First-principles data

Within r²SCAN, ordered In0.4Ga0.6Sb in R3m, #160 is found to have an average volume per atom of 31.4 Å³ per atom.

Within PBE, HfCoSi in F-43m, #216 is found to have an average volume per atom of 16.1 Å³ per atom.